r2SCAN+rVV10 predicts that the (10-10) face of NiWP2 [P6_3/mmc, hexagonal] (11.5 Å thick film) has a work function Φ of 5.13 eV.